Calculated properties

When RuNiLa$_{2}$ (P2$_{1}$/m) is calculated with DFT (r2SCAN), the mean Bader basin volume (La) is 23.7 Å³, the mean Bader basin volume (Ni) is 20.2 Å³ and the mean Bader basin volume (Ru) is 25.0 Å³.

When AlBa (P6$_{3}$/mmc) is calculated with r2SCAN+rVV10, the mean Bader basin volume (Ba) is 51.8 Å³ and the mean Bader basin volume (Al) is 31.8 Å³.

We ran DFT (r2SCAN) on Ga$_{4}$Pt$_{3}$Ca$_{2}$Si (P$\bar{4}$m2) and found that its mean Bader basin volume (Ca) is 13.5 Å³, its mean Bader basin volume (Pt) is 26.3 Å³, its mean Bader basin volume (Ga) is 15.1 Å³ and its mean Bader basin volume (Si) is 19.0 Å³.

When BaCaAmSbO6 (C2/c) is calculated with DFT (r2SCAN), the mean Bader basin volume (Ba) is 22.0 Å³, the mean Bader basin volume (Ca) is 13.4 Å³, the mean Bader basin volume (Am) is 17.3 Å³, the mean Bader basin volume (Sb) is 9.1 Å³ and the mean Bader basin volume (O) is 14.4 Å³.